1. (La, V)-codoped t-HfO₂ (P42/nmc) with dopants on 3.12% and 3.12% of cation sites, respectively, fully relaxed, single Hf₃₀LaVO₆₄ SQS: DFT-r2SCAN (remark: not checked against measurements; the tetragonal cell is distorted, and is tetragonal only on average) mean optical permittivity 4.75
2. 4H-SiC in P63mc, Be on Si's site next to Ga on Si's site, in its lowest form at each charge: DD-r²SCAN (remark: the pair may not be bound; not checked against measurements) lowest principal value of the elastic dipole (positive if it expands the crystal) (charge -2, Fermi level at the valence band top) -0.8 eV, middle principal value of the elastic dipole (positive if it expands the crystal) (charge -2, Fermi level at the valence band top) 5.9 eV, highest principal value of the elastic dipole (positive if it expands the crystal) (charge -2, Fermi level at the valence band top) 14.0 eV